crystal, symmetry, system, method, remark, result
tetragonal LaCu2BiO2Se2, P4mm, "+1.5% biaxial strain parallel to (100), zero out-of-plane strain", r2SCAN, -, ΔE vs. the undeformed cell 4.473 meV per atom; mean in-plane stress σ_∥ (positive = tensile) 2.591 GPa
A15 Nb3Ge, -, "uniaxial [001] strain of +3%, laterally clamped", WC, doubtful, ΔE vs. the undeformed cell 9.627 meV per atom